First-principles data

α-cristobalite SiO2(101) with 4.9 single silanols per nm², band of the O-H stretch of weakly hydrogen-bonded OH bonded to Hf and Si (one mode per cell) at the reacting site after the step Hf-O-H* + TiCl4 → Hf-O-TiCl3* + HCl (earlier: HfCl4 binds at O-H and loses Cl as HCl, then H2O replaces the grafted group's Cl with OH, releasing HCl (three times)), 1.6 nm² cell / PBEsol (remark: such values missed their lab check in r2SCAN+rVV10; the product may have lower forms) / vibrational frequency in the harmonic approximation 3401 cm^-1